Computed values

- BaSrAgSb (space group F-43m), Ge_Sb defect, 1 in 8: TM (remark: doubtful) substitution energy 1.16 eV
- Ca4Ga2Al (space group R-3m): r²SCAN density of states within about 0.4 eV of the Fermi level 0.555 states/eV per atom
- ZrTe2 (space group C2/m): r²SCAN shortest distance between two atoms 2.891 Å
- Ce2YCd9 (space group Immm): HSE theoretical band gap 0.00 eV
- FeAlSi (space group I4mm), neutral Al vacancy, 27-atom cell, from the pure elements: PET-OMat-S (machine-learned potential) defect formation energy 0.75 eV
- HfZrTi2As2 (space group Cmcm): HSE volume 17.3 Å³/atom
- Nb3ReSe8 (space group Cm), sheet, 1 layer: r²SCAN+D3(BJ) (remark: doubtful) net moment 0.17 μB/atom
- B6P5As (space group Cm), neutral As_i defect, 24-atom cell, from the pure elements: r²SCAN defect formation energy 9.15 eV
- SrAg2GaSn (space group Imm2): r²SCAN energy of formation -0.35 eV/atom
- PbZr3O7 (space group P21/m): r²SCAN volume 14.9 Å³/atom
- ordered Zr0.75Ti0.25N (space group I4/mmm): HSE density of states within about 0.2 eV of the Fermi level 0.315 states/eV per atom
- Ti4C3N (space group Pm-3m), P_N defect, 1 in 4: GGA-PBEsol (remark: doubtful) substitution energy 3.50 eV
- SrPtGa3 (space group Cmcm), (100) surface, 9.4 Å film: HSE (remark: doubtful) density of states within about 0.2 eV of the Fermi level 0.344 states/eV per atom
- Ti6CO2 (001) surface (space group Pnnm), 8.9 Å film: HISS theoretical band gap 0.00 eV
- Ca2Sn2AsP (110) surface (space group P4mm), 11.8 Å film: r²SCAN surface energy 0.48 J/m2
- Sb2SSe2 (space group R3m): PET-OMat-S+D3(BJ) (machine-learned potential) shear modulus (Hill average) 17.49 GPa, Young's modulus (Hill average) 45.41 GPa, elastic constant C11 76.18 GPa, elastic constant C12 29.39 GPa, elastic constant C13 25.49 GPa, elastic constant C33 41.74 GPa